DFT results

With r2SCAN+rVV10, we obtain for BaSrAsI [R3m] a nearest neighbours (Sr–As) of 3.11 Å, a nearest neighbours (Ba–As) of 3.21 Å and a nearest neighbours (Sr–I) of 3.54 Å. Calculations on C16H14IN5 [P2_1] with r2SCAN+rVV10 yield a nearest neighbours (H–N) of 1.02 Å, a nearest neighbours (C–H) of 1.08 Å, a nearest neighbours (N–N) of 1.29 Å, a nearest neighbours (C–N) of 1.33 Å, a nearest neighbours (C–C) of 1.39 Å and a nearest neighbours (C–I) of 2.11 Å. Calculations on C14H34CuN4O18S2 [P-1] with r2SCAN+rVV10 yield a nearest neighbours (H–O) of 0.97 Å, a nearest neighbours (N–H) of 1.03 Å, a nearest neighbours (H–C) of 1.08 Å, a nearest neighbours (N–C) of 1.33 Å, a nearest neighbours (O–S) of 1.47 Å and a nearest neighbours (Cu–O) of 1.97 Å. With r2SCAN, we obtain for BaYRh4 [F-43m] a nearest neighbours (Rh–Rh) of 2.70 Å, a nearest neighbours (Ba–Rh) of 3.18 Å and a nearest neighbours (Y–Rh) of 3.18 Å. With r2SCAN+rVV10, we obtain for (H3O)Sc(H5O2)F5·2H2O [Pc] a nearest neighbours (O–H) of 0.98 Å, a nearest neighbours (H–F) of 1.50 Å and a nearest neighbours (Sc–F) of 1.99 Å. With r2SCAN, we obtain for Sr2PtGa10 [I4/mmm] a nearest neighbours (Ga–Ga) of 2.50 Å, a nearest neighbours (Pt–Ga) of 2.59 Å and a nearest neighbours (Sr–Ga) of 3.31 Å. Calculations on RbCaGaTe3 [Cmcm] with r2SCAN+rVV10 yield a nearest neighbours (Ga–Te) of 2.58 Å, a nearest neighbours (Ca–Te) of 3.15 Å and a nearest neighbours (Rb–Te) of 3.68 Å. With r2SCAN+rVV10, we obtain for InPuCl5 [C2/c] a nearest neighbours (Pu–Cl) of 2.54 Å and a nearest neighbours (In–Cl) of 3.09 Å. Calculations on IrNb3(PO4)6 [R3] with r2SCAN yield a nearest neighbours (P–O) of 1.49 Å, a nearest neighbours (Nb–O) of 1.94 Å and a nearest neighbours (Ir–O) of 2.02 Å. With r2SCAN, we obtain for Pd4Pt4Sb [I4/mmm] a nearest neighbours (Pt–Pt) of 2.77 Å, a nearest neighbours (Pd–Pd) of 2.78 Å and a nearest neighbours (Pt–Sb) of 2.79 Å. Calculations on Tl3LaCe2Se6 [C2/m] with r2SCAN+rVV10 yield a nearest neighbours (Ce–Se) of 2.98 Å, a nearest neighbours (La–Se) of 3.01 Å and a nearest neighbours (Tl–Se) of 3.31 Å. Calculations on YRh5SnP2 [P4/mmm] with r2SCAN yield a nearest neighbours (Rh–P) of 2.29 Å, a nearest neighbours (Rh–Sn) of 2.84 Å and a nearest neighbours (Y–Rh) of 3.04 Å.